DFT results

r2SCAN+U predicts that Cu2HgO4 [I4_1/a] has a bulk modulus B_0 of 142 GPa. r2SCAN+rVV10 predicts that α-germanium monotelluride (temperature: 300) has a lattice thermal conductivity along the most conductive direction at 300 K (BTE, r2SCAN) of 4.58 W/(m·K), a r2SCAN-BTE orientationally averaged lattice thermal conductivity at 300 K in the isotopically pure limit of 4.06 W/(m·K), a four-phonon scattering fraction for heat-carrying modes at 300 K from the Boltzmann transport equation with r2SCAN of 15.0 %, a phonon mean free path at 50% cumulative lattice thermal conductivity at 300 K (BTE, r2SCAN) of 13.6 nm, a r2SCAN-BTE κ_l ∥ a at 300 K of 4.58 W/(m·K) and a BTE-calculated b-direction phonon thermal conductivity κ_ph at 300 K in r2SCAN of 4.58 W/(m·K). Experimentally, GeTe (R3m) has a thermal conductivity of 3 W/(m K) (300 K, lattice part). GGA-PBEsol gives Sc4Os3Pb [Im-3m] a mean atomic volume of 17.4 Å^3/atom. HSE06 hybrid DFT gives TeS2O8 [C2/c] a computed smallest direct gap of 5.13 eV and a computed band gap with SOC of 5.04 eV.